First-principles data

| crystal | space group | case | method | remark | surface energy [J/m²] |
|---|---|---|---|---|---|
| Al2CoRh | P4/mmm | (110)-oriented surface, 8.3 Å thick layer | WC | doubtful: it includes the strain energy of another functional's geometry | 2.28 |
| orthorhombic magnesium germanium nitride | - | (010)-oriented surface, 10.0 Å thick layer | LDA | doubtful: it includes the strain energy of another functional's geometry | 1.96 |
| GeSbTi | P4/nmm | (100)-oriented surface, 9.2 Å thick layer | PBEsol | - | 1.48 |
| fluorite-type strontium chloride | Fm-3m | (110)-oriented surface, 22.0 Å thick layer | PBE | doubtful: it includes the strain energy of another functional's geometry | 0.26 |
| zinc-blende iron mononitride | F-43m | (110)-oriented surface, 5.9 Å thick layer | r2SCAN | doubtful | 1.73 |
| HgTe2Zn | P3m1 | (11-20)-oriented surface, 4.5 Å thick layer | PBEsol | doubtful: it includes the strain energy of another functional's geometry | 0.17 |
| Hg3S2Se | I-4m2 | (100)-oriented surface, 6.3 Å thick layer | PBEsol | - | 0.25 |
| As5Ga3In2 | R3m | (11-20)-oriented surface, 8.3 Å thick layer | PBEsol | - | 0.56 |
| AlCu | R-3m | (10-11) surface, 7.2 Å film | PBE | - | 0.92 |
| FeSeTe | Pmn21 | (100)-oriented surface, 9.4 Å thick layer | PBE | doubtful | 0.97 |
| Cl2LiNa | R-3m | (11-20)-oriented surface, 7.5 Å thick layer | r2SCAN | - | 0.33 |
| delta-WN | P-6m2 | (11-20) surface, 14.4 Å film | PBE | - | 1.67 |